DFT results

| crystal | symmetry | case | functional | electron affinity χ [eV] |
|---|---|---|---|---|
| monoclinic Ge3Si6C | Cm, No. 8 | (010) surface, 7.5 Å film | PBEsol | 4.59 |